Calculated properties

(110)-oriented MoNi₂Zn surface [P4/mmm, no. 123], 5.6 Å thick film
functional: r2SCAN
surface energy: 2.47 J/m²

Sc3MnC3 [Cmcm], (001) surface, 4.7 Å film
functional: HSE06
work function: 3.35 eV

HfSn₄SSe₉, nanosheet
functional: mBEEF
remark: doubtful
electron affinity: 5.67 eV

iron(II) selenate (FeSeO₄) [Pmn2₁, no. 31], N_O center (site 1 of 3), x_N = 12.5%
functional: r2SCAN
remark: not the ground state
lattice constant a: 5.957 Å
lattice constant b: 5.042 Å
lattice constant c: 4.726 Å
mean distance from the doped site to its nearest neighbour: 1.641 Å
change in volume per atom: -1.334 %

Ag2SbAlTe4 [I-4], Zn substituting for Ag (site 2 of 2), 1 in 10
functional: revPBE0
remark: doubtful
net spin moment of the cell: 1 μB

RhSbS₃, Sn_Rh center in a sheet, substitution level 1/8
functional: HSE06
remark: doubtful: a missing or small moment may come from starting with too little spin, or none
computed widest gap near the Fermi level: 0.551 eV
computed gap between filled and empty levels: 0.000 eV

1T-vanadium disulfide [P3̄m1, no. 164], Sb_V center, substitution level 1/9
functional: LDA
remark: doubtful: it includes the strain energy of another functional's geometry
substitution energy: 3.39 eV

(110)-oriented MgY₅Sc₄ surface [P4/mmm, no. 123], 7.3 Å thick film
functional: PBEsol
mean distance to the nearest neighbour: 3.196 Å
distance between the film's outermost nuclei: 4.847 Å
shortest distance between two atoms: 3.080 Å